Computed values

crystal, symmetry, system, measured, theory, remark, result
SnCdO2, P4mm, at 6 gigapascals, -, PBE, doubtful: the gap is so narrow that the bands may be inverted, m_e* 0.35 m_0
Ba2FeTaO6, P4/mmm, biaxially strained by +1.5% in the (001) plane, -, PBE, not the ground state, strain component in the direction normal to (001) -1.500 %
B1 PbSe, -, biaxially strained by +0.8% in the (001) plane, "unstrained PbSe (rocksalt, Fm-3m): smallest direct gap = 0.29 eV (300 K)", HSE06, -, calculated direct band gap 0.929 eV
Fe6GeSi, P4/mmm, -, -, RPBE, doubtful: it includes the strain energy of another functional's geometry, ΔH_f -0.16 eV atom⁻¹
AuPb2Ga2, Aea2, lattice parameters set to AuPb2Sn2 values, -, PBEsol, -, average DOS within approximately ±0.2 eV of the Fermi level 0.505 states/eV per atom
LuB6, Pm-3m, -, -, WC, -, average DOS within approximately ±0.2 eV of the Fermi level 0.117 states/eV per atom
HfNb3N4, R-3m, -, -, PBEsol, -, cell volume per atom 10.7 Å³ per atom
CuPt-type In0.5Ga0.5P, -, biaxially strained by +1.5% in the (0001) plane, "unstrained In0.5Ga0.5P (CuPt-ordered, R3m): band gap = 1.8 eV (298 K, approximate, spontaneously ordered sample)", WC, -, calculated direct band gap 0.548 eV